Simulation summary

HSEsol run on tetragonal Ni4Cu3Zn (space group I4/mmm, no. 139), aluminum incorporated on the zinc sublattice, 1 of 4 replaced finished: density of states N(E) averaged over approximately EF ± 0.4 eV = 0.324 states/eV per atom
BEEF-vdW run on monoclinic Ti10CuSb5 (space group C2, no. 5) finished: density of states N(E) averaged over approximately EF ± 0.4 eV = 0.983 states/eV per atom
HISS run on rhombohedral Au2GeSb (space group R-3m, no. 166) finished: density of states N(E) averaged over approximately EF ± 0.4 eV = 0.376 states/eV per atom
HISS+SOC run on 2H-NbS2 finished: density of states N(E) averaged over approximately EF ± 0.4 eV = 0.576 states/eV per atom